Computed values

compound; case; method; remark; activation barrier (from the adsorbed state) [eV]
amorphous SiO2 with 4.1 OH per nm²; "reaction O-[C5H13O2Si]* + Hf(NEtMe)4 → O-Hf(NEtMe)3* + [C5H13O2Si]NEtMe (Hf(NEtMe)4 = tetrakis(ethylmethylamido)hafnium) at a full inhibitor layer of trimethoxy(propyl)silane (bound by Si(nPr)(OMe)3 + H* → SiC5H13O2* + CH4O; 2.8 per nm²), less one molecule per cell,, 1.45 nm² cell"; r²SCAN+rVV10; "not checked against measurements; crowded by its periodic images; one patch of a glass that a learned potential made; the slab has a lower form"; 2.30